Calculated properties

## PtRh5Se8 (platinum rhodium selenide) in #216
r2SCAN meta-GGA results
principal EFG component V_zz at the Pt site: 0.00 ×10²¹ V/m²

## C17H12ClN3O5 in #2
r²SCAN+rVV10 results
principal EFG component V_zz at the Cl site: 34.8 ×10²¹ V/m²
quadrupole asymmetry parameter for chlorine: 0.14
modulus of the chlorine nuclear quadrupole coupling e²Qq/h: 68.7 MHz
highest-frequency Cl NQR line: 34.5 MHz

## KLi6IrO6 (potassium lithium iridium oxide) in #166
r2SCAN meta-GGA results
principal EFG component V_zz at the K site: -2.50 ×10²¹ V/m²
quadrupole asymmetry parameter for potassium: 0.32
modulus of the potassium nuclear quadrupole coupling e²Qq/h: 3.64 MHz
highest-frequency K NQR line: 1.85 MHz
principal EFG component V_zz at the Li site: 0.19 ×10²¹ V/m²
quadrupole asymmetry parameter for lithium: 0.34

## VRh5In4 in P4/mmm
r2SCAN meta-GGA results
principal EFG component V_zz at the V site: -4.00 ×10²¹ V/m²
quadrupole asymmetry parameter for vanadium: 0.13
modulus of the vanadium nuclear quadrupole coupling e²Qq/h: 5.03 MHz
highest-frequency V NQR line: 1.08 MHz

## La6As3PS2 in #12
r²SCAN+rVV10 results
principal EFG component V_zz at the P site: 0.46 ×10²¹ V/m²
quadrupole asymmetry parameter for phosphorus: 0.82
principal EFG component V_zz at the S site: -0.63 ×10²¹ V/m²
quadrupole asymmetry parameter for sulfur: 0.55
modulus of the sulfur nuclear quadrupole coupling e²Qq/h: 1.06 MHz
highest-frequency S NQR line: 0.557 MHz